Computed values

Task: estimate the optB88-vdW//rev-vdW-DF2 result for CH3CHCHC adsorbed on Al/Sc-terminated Al3Sc(111) (remark: the same calculation in rev-vdW-DF2 missed its lab check).
Answer: formation energy w.r.t. CH₄(g) + H₂(g) 3.76 eV

Task: estimate the r²SCAN+rVV10 result for the band of the bend of GeH bonded to Ge and two Si (2 modes per cell) at the reacting site after the step PH3(g) → PH2* + H* (at the two atoms of one dimer (bare Ge and bare Ge)) on clean 2×1-reconstructed Si(001) surface (in-plane cell area of 2.4 nm²) (remark: not checked against measurements; this method's intensities are noisy on Si and Ge, and weak ones by twofold or more; the product may have lower forms).
Answer: infrared intensity I⊥ (per cell, field perpendicular to the surface plane) 0.5 km/mol

Q: What does HSE06 give for substitutional In on the C site (In_C) in β-SiC (remark: not checked against measurements)?
A: The triple donor level (3+/2+) above Ev is 0.46 eV, the triple donor level (3+/2+) below Ec is 1.76 eV, the double donor level (2+/+) above Ev is 1.20 eV, the double donor level (2+/+) below Ec is 1.03 eV, the donor level (+/0) above Ev is 1.59 eV and the donor level (+/0) below Ec is 0.64 eV.

Q: What does r²SCAN ΔSCF on r²SCAN+rVV10 geometries give for a surface O atom (bonded to H and Ga; accepting an H bond from O; level with the surface's top heavy atom; one of 9 alike) of GaN(0001), with OH on three in four of the top Ga atoms and H2O on the rest (remark: its lab check passed, but had no case like this; the slab has an unscreened polarization field; the surface is metastable, as it has a lower form)?
A: The EB(O 1s) (E_vac = 0, calibrated to one experimental line) is 536.27 eV.

Task: estimate the r²SCAN+rVV10 result for one H2O molecule in a-SiCN:H with 21 at.% H (modeled as Si₄₆N₃₂C₂₆H₂₈) (static geometry at the minimum-energy site of one simulation cell, centre 2.14 Å from the closest atom of the guest-free glass, closest contact H···N = 2.00 Å) (remark: the glass is a bond-switching model; for the intact gas, which may also react with the glass).
Answer: 7th highest harmonic frequency of the guest (host atoms fixed) 150 cm^-1, 8th highest harmonic frequency of the guest (host atoms fixed) 120 cm^-1 and 9th highest harmonic frequency of the guest (host atoms fixed) 70 cm^-1

Task: estimate the rev-vdW-DF2 result for splitting of Al(C₂H₅)Br₂* into AlBr₂* and C₂H₅* on Al-terminated γ-TiAl(110) (remark: this method puts whole depositions too far uphill).
Answer: ΔE_rxn (species adsorbed separately) 0.23 eV

Task: estimate the ωB97M-V/SMD//B3LYP-D4 result for the aqueous reaction H2O + SiF2(OH)(SiH3) → SiF2(OH)2 + SiH4 (undissociated molecules at 1 mol/L in pure water, no explicit solvent) (remark: checked against only a few measurements).
Answer: Gibbs free energy of reaction at 25 °C -124.3 kJ/mol and change in electronic energy on reaction -110.1 kJ/mol

Q: What does r²SCAN with HSE06 band edges give for substitutional Zr on the Y site (Zr_Y) in rhombohedral YOF (remark: a charge may not be stable; a further charge may be stable; the carriers may be the host's own; this method missed its lab check)?
A: The lowest stable net charge is -3 e.